When Ga₈Pd₄Y (I4/mmm, tetragonal) is calculated with PET-OMat-S (machine-learned potential), the formation energy is -0.54 eV per atom.
When V3MoGe8 (Immm) is calculated with MS2, the density of states within about 0.4 eV of the Fermi level is 0.428 states/eV per atom.
When a thin (101̄0)-oriented layer of YLi₃As₂ (approximately 11 Å thick, indexed in the unit cell of the ordered structure) is calculated with GGA-PBEsol, the lattice constant a is 4.191 Å, the lattice constant b is 6.694 Å, the mean distance to the nearest neighbour is 2.569 Å and the height between the outermost atoms is 10.13 Å.
We ran DFT-LDA on the (010) surface of Y3Sc7 (C2/m) (4.7 Å film) (remark: doubtful: it includes the strain energy of another functional's geometry) and found that its surface energy is 1.15 J/m².